We ran rev-vdW-DF2 with HSE06 band edges on vanadium on the Ge site in ordered Ge0.25Si0.75 (P-4m2) (ordered structure, atoms exchanged with the bulk elements) (remark: not checked against measurements) and found that its formation energy (EF = Eg/2) is 2.65 eV and its lowest-formation-energy charge state at midgap is -1 e.